Calculated properties

Calculations on Hg3Pb3SeTe4S (Cm) with LDA (remark: doubtful: it includes the strain energy of another functional's geometry) yield an energy of mixing from Pb3Hg3SeTe5 and Pb3Hg3SeS5 in the Cm structure of 15.78 meV/atom.
With MS0, we obtain for Pb3Hg3SeTeS4 (Cm) (remark: doubtful: it includes the strain energy of another functional's geometry) an energy of mixing from Pb3Hg3SeTe5 and Pb3Hg3SeS5 in the Cm structure of 24.35 meV/atom.
With HSE06, we obtain for Hg3Pb3SeTe2S3 (Cm) (remark: doubtful: it includes the strain energy of another functional's geometry) an energy of mixing from Pb3Hg3SeTe5 and Pb3Hg3SeS5 in the Cm structure of 39.80 meV/atom.